{"compound": "Pd on Pd(100) at +2% strain, at 400 K and 0.05 ML/s", "method": "VASP (PBE)", "intralayer diffusion barrier [eV]": 0.761, "activation energy for step descent [eV]": 0.899, "log₁₀ of the nucleation density in islands/cm²": 12.75, "uncovered fraction of the seed surface after depositing 1 ML [%]": 29.9, "share of atoms swapped into the seed layer [%]": 0.0}